Calculated properties

We ran r²SCAN+rVV10 on zinc blende GaN co-doped with 4.17% Li and 4.17% P on the cation sites (0 GPa, Ga44Li2P2N48 quasirandom supercell, single configuration) and found that its average Bader charge of Ga is 1.65 e, its average Bader charge of P is 3.46 e, its average Bader charge of Li is 0.87 e and its average Bader charge of N is -1.70 e.

When As at the In position in InP (net magnetization 0 μB (q = +2), 1 μB (q = +1)) is calculated with r²SCAN (remark: from an extrapolated curve; such barriers missed their lab check, and real ones can be far lower), the classical barrier for electron capture at charge state +2 (configuration-coordinate diagram) is 0.25 eV.